First-principles data

## tetragonal (P42/nmc) Hf0.5Zr0.5O2 with Be on 3.12% of the cation sites and compensating vacancies on 1.56% of the O sites, clamped to the polar phase's (111) plane at 0% biaxial strain, in its own lowest orientation, one quasi-random Zr16Hf15BeO63 cell
r2SCAN+rVV10 results
remark: this method missed its lab check
energy relative to the polar Pca21 film: 21.1 meV per formula unit

## nickel interstitial in amorphous Y2O3, in the +3 charge state, mean over the most stable site of each cell
DFT-r2SCAN results
remark: a learned potential made the glass
Bader charge of Ni: 1.25 e
net spin moment: 1 μB

## unmodified nickel (111), ordered monolayer of the carboxylic acid C12H25NO2 (R-COOH → RCOO* + ½ H2, R = 11-aminoundecyl), areal density 5.5 nm⁻², 2-molecule supercell
optB88-vdW on rev-vdW-DF2 geometries results
remark: this kind of calculation missed its lab check; such changes were mostly too negative; noisy by about 0.05 eV
change in work function on coating: -2.24 eV

## amorphous oxide of Ga and Zn in the atomic ratio 2:1, Ga atom (bonded to 5 O at 1.86 to 1.97 Å), sample 6, generated by quenching, no defect introduced
r2SCAN with semicore states results
remark: such values missed their lab check; a learned potential made the glass
quadrupole coupling C_Q of ⁷¹Ga: -5.1 MHz

## diamond cubic Si, nearest-neighbor S_Si–N_Si pair, minimum-energy configuration at every charge state
DFT-r2SCAN results
lowest principal value of the elastic dipole (positive if it expands the crystal) (charge +1, Fermi level at the valence band top): -20.9 eV
middle principal value of the elastic dipole (positive if it expands the crystal) (charge +1, Fermi level at the valence band top): -20.9 eV
highest principal value of the elastic dipole (positive if it expands the crystal) (charge +1, Fermi level at the valence band top): 4.3 eV

## a-SiO_x with x = 1.75 (simulation cell: Si40O70), reaction Si-Si + NH3 → Si-NH2 + H-Si of one molecule with one Si-Si bond, for one 2.31 Å bond taken as typical, between an attacked Si with 3 O and 1 Si nearest neighbours and a leaving Si with 3 O and 1 Si at 104°, 112° and 113° to the bond
r2SCAN+rVV10 results
remark: this method missed its lab check on reaction energies; the glass is a bond-switching model
reaction energy (from the free gas and the empty glass, negative if favourable): 0.42 eV

## decomposition of surface-bound MoF5 to surface-bound MoF4 and F on Mo(110) already carrying 10.7 F adatoms per nm², periodic surface cell of 1.12 square nanometres
optB88-vdW//rev-vdW-DF2 results
remark: the same calculation in rev-vdW-DF2 missed its lab check on clean surfaces' barriers; the layer has a lower arrangement that the search missed; the layer rearranges into a higher form than its reference, and a lower one may exist
energy of the transition state relative to the gas-phase reactant: -2.42 eV
energy of the transition state less that on the clean surface, both relative to the gas: 1.58 eV

## NF3 on bare h-La2O3(0001), molecular adsorption, coverage 0.83 nm⁻²
r2SCAN+rVV10 results
remark: not checked against measurements; at best metastable, as a reacted form is lower in r2SCAN+rVV10
adsorption energy (negative if bound): -0.33 eV

## bixbyite In2O3, nearest-neighbor Zn_In–Mg_In pair, charge 0, on the In site with 6 O at 2.13 to 2.23 Å, atom: Zn with 5 O at 1.99 to 2.20 Å, part of the defect
PBEsol ΔSCF on r2SCAN geometries results
remark: such values missed their lab check, which had only other elements
core-level Zn 2p binding-energy shift (relative to Zn on In's site at charge -1): 0.42 eV

## homogeneous gas-phase protolytic reaction between SiCl(CH3)3 and PH3 producing CH3Si(CH3)2PH2 and HCl
r2SCAN-D4//ωB97X-D3(BJ) results
remark: the same calculation in ωB97M-V missed its lab check on activation energies
transition-state enthalpy at 298 K (relative to the separated reactants, singlet path, step 1 of 2): 126.4 kJ/mol

## cubic Y2O3, nearest-neighbor H_i–v_O pair, charge +1, C1 symmetry, local vibrational mode: the highest of 3
DFT-r2SCAN results
remark: the H fills the vacancy
isotope shift of the harmonic wavenumber (D in place of the defect's H): -311.3 cm-1
harmonic H/D wavenumber ratio (D in place of the defect's H): 1.398

## Rh(cod)Cp adsorbed on Rh(211) precovered with 7.9 O per nm², 1.78 nm² cell, cod: 1,5-cyclooctadiene
optB88-vdW//rev-vdW-DF2 results
remark: the same calculation in rev-vdW-DF2 missed its lab check on clean surfaces
formation energy (against Rh(cod)Cp(g)): -1.10 eV
change in adsorption energy from the clean surface (positive if weaker): 1.97 eV